| Formula | Space group | Case | Functional | Remark | Relative energy vs. the P1 ordering with 32% heteroatomic pairs [meV/atom] |
|---|---|---|---|---|---|
| In₂Ga₂B₄AsP₇ | P1, #1 | P1 atomic arrangement with 26% mixed pairs | PBEsol | doubtful: a label or description may not fit the structure that was computed | 9.554 |